DFT results

| crystal | system | theory | remark | min. d(N–Ti), adsorbate N to surface Ti [Å] | largest change in Ta–N bond distance upon adsorption [Å] | largest change in C–N bond distance upon adsorption [Å] |
|---|---|---|---|---|---|---|
| Ta(NtBu)(NEt2)3 adsorbed on TiN(111), with a full layer of O in the places of the next N | undissociated, 0.68 molecules/nm² | r2SCAN+rVV10 | an idealized termination; a bond of the surface opens | 2.07 | 0.201 | 0.054 |